Simulation summary

Within r2SCAN+rVV10, ScIrGe (Pnma) is found to have a magnetic moment per atom of 0.00 μB/atom.